Computed values

In (101) coating on corundum-type Al2O3 (11−20)
functional: r²SCAN+rVV10
equilibrium interface separation d_eq: 2.36 Å

Nb(110) on Al2O3(100) (β-gallia structure)
functional: r²SCAN+rVV10
equilibrium interface separation d_eq: 2.45 Å

Ni (111) coating on Sr-ended SrSnO3 (010)
functional: r²SCAN+rVV10
equilibrium interface separation d_eq: 2.41 Å

NiAl(110) on NaF(110) (rock salt structure)
functional: r²SCAN+rVV10
equilibrium interface separation d_eq: 2.34 Å

Nb(110) on YF3(001) (β-YF3 structure)
functional: r²SCAN+rVV10
equilibrium interface separation d_eq: 2.17 Å

Ag (111) coating on corundum-type Al2O3 (0001)
functional: r²SCAN+rVV10
equilibrium interface separation d_eq: 2.30 Å

Ag (111) coating on polar orthorhombic hafnia-type HfO2 (210)
functional: r²SCAN+rVV10
equilibrium interface separation d_eq: 2.07 Å

RuAl(110) on Al2O3(100) (β-gallia structure)
functional: r²SCAN+rVV10
equilibrium interface separation d_eq: 2.57 Å

Cu3Au (111) coating on Na2O (111)
functional: r²SCAN+rVV10
equilibrium interface separation d_eq: 2.87 Å

Sb (0001) coating on SnO (001)
functional: r²SCAN+rVV10
equilibrium interface separation d_eq: 3.08 Å

Ni (111) coating on corundum-type Al2O3 (11−20)
functional: r²SCAN+rVV10
equilibrium interface separation d_eq: 1.70 Å

Cu (111) coating on Li2O (110)
functional: r²SCAN+rVV10
equilibrium interface separation d_eq: 2.17 Å